| Formula | Symmetry | Theory | Result |
|---|---|---|---|
| AcOsSi2 | P21/m | r2SCAN | mean Bader charge on actinium atoms 1.64 e; mean Bader charge on osmium atoms -1.54 e; mean Bader charge on silicon atoms -0.05 e |
| Mg3Si6P8 | P4332 | r2SCAN | E above hull 8 meV/atom; cohesion energy 3.95 eV/atom; crystal density 2.26 g/cm^3 |